Calculated properties

r2SCAN predicts that a Zn atom (bonded to 4 O; 3.38 Å from the defect) at interstitial H (charge -1; as a hydroxyl; nearest metals In at 2.4 Å, In at 2.5 Å, Zn at 2.6 Å, Zn at 2.8 Å and Ga at 3.1 Å) in InGaZnO₄ in a low-density amorphous state at 5.24 g/cm³ (remark: such values missed their lab check; a learned potential made the glass; metals trap two of the electrons, and in HSE06 such forms are almost never as stable as charge +1; includes a lasting rearrangement of the glass) has a C_Q(⁶⁷Zn) of 31.8 MHz and an electric field gradient asymmetry parameter of 0.41.